compound, space group, functional, result, lab value
CuAu-ordered CuInTe2, P-4m2, r²SCAN+rVV10, ρ_calc 6.03 g/cm³; E_compound − E_competing phases -24 meV per atom; cohesive energy E_c 3.28 eV/atom, "CuInTe2 (I-42d): cohesive energy 2.78 eV per atom (heat of atomization); CuInTe2 (chalcopyrite, I-42d): density 6.1 g/cm³"
CuThP₂, "P4/nmm, no. 129", r2SCAN meta-GGA, ρ_calc 8.06 g/cm³; E_compound − E_competing phases 63 meV per atom; cohesive energy E_c 5.14 eV/atom; D(E_F) 0.19 per eV per atom, -